Computed values

Task: estimate the PET-OMat-S (machine-learned potential) result for Sc2ZrMg [Pmmm].
Answer: formation enthalpy 0.02 eV/atom

Q: What does r²SCAN give for Nb3V2Cr [Cmmm] (+3.6% biaxial strain in the (001) plane, other dimensions held)?
A: The nearest-neighbor distance averaged over all atoms is 2.721 angstrom, the shortest Nb–X distance (X in the first shell) is 2.719 angstrom and the maximum distance from Nb to its first-shell neighbors is 3.357 angstrom.

Q: What does LAK give for ordered Sc0.5Al0.5N [R-3m] (at 4 GPa)?
A: The calculated lowest direct band-gap energy E_dir is 3.198 eV.

Task: estimate the r²SCAN result for Ag2ZnSiS4 [I-4] (-0.8% uniaxial strain along [110]).
Answer: atomic volume 20.7 Å^3/atom

Task: estimate the GGA-PBEsol result for ordered Rb1.5K0.5O [P-4m2].
Answer: Debye temperature from elastic constants 188.1 K

Task: estimate the r²SCAN result for MgMoN2 [P63mc].
Answer: me* 0.57 mₑ

Task: estimate the GGA-PBEsol result for Ag4Au2TaNbSe4S4 [Pmm2].
Answer: isotropic aggregate VP 2.922 km/s, aggregate shear-wave velocity VS 1.590 km/s and Debye temperature from elastic constants 176.6 K

Q: What does GGA-PBEsol give for Cs3LaSc2S6 [Cm]?
A: The atomic volume is 27.1 Å^3/atom.

Task: estimate the GGA-PBEsol result for RbMgH2F [P4/mmm].
Answer: lowest zone-center optical phonon frequency (negative if imaginary) 159.4 cm^-1, direction-averaged optical dielectric constant 3.120, long-wavelength index of refraction (isotropic average) 1.766 and birefringence n∥ − n⊥ relative to the optic axis -0.098

Task: estimate the r²SCAN result for LiBa2CuSb2 [P-6m2] (remark: doubtful: two programs disagree under PBEsol).
Answer: mean κ_lat (T = 300 K) 2.384 W/m-K, κL (⊥ c, 300 K) 2.507 W/m-K, lattice thermal conductivity parallel to c (300 K) 2.138 W/m-K and isotropic average of the lattice thermal conductivity tensor at room temperature in the absence of isotopic disorder 2.427 W/m-K

Q: What does r²SCAN give for Ga2AlNP2 [I-4m2] (-1.5% uniaxial strain along [001])?
A: The lowest zone-center optical phonon frequency (negative if imaginary) is 114.3 cm^-1, the mean κ_lat (T = 300 K) is 27.59 W/m-K, the κL (⊥ c, 300 K) is 30.61 W/m-K and the isotropic average of the lattice thermal conductivity tensor at room temperature in the absence of isotopic disorder is 28.26 W/m-K.

Q: What does PET-OMat-S (machine-learned potential) give for NbTa2Mo6 [P-31m] (remark: without LO-TO splitting)?
A: The highest Γ-point phonon frequency is 231 cm^-1.

Q: What does GGA-PBEsol give for BaMgAsF [P4/nmm]?
A: The lowest zone-center optical phonon frequency (negative if imaginary) is 67.43 cm^-1, the direction-averaged optical dielectric constant is 6.298 and the long-wavelength index of refraction (isotropic average) is 2.510.

Q: What does r²SCAN give for InNiF6 [R-3] (+3% uniaxial strain along [0001], other dimensions held) (remark: without LO-TO splitting)?
A: The highest Γ-point phonon frequency is 591 cm^-1.

Task: estimate the HSE result for LaPd4Zn [Cmmm] (-4.5% biaxial strain in the (100) plane, other dimensions held).
Answer: calculated VBM–CBM gap 0.00 eV

Task: estimate the WC result for Ba2LaTaO6 [C2/m].
Answer: calculated lowest direct band-gap energy E_dir 3.730 eV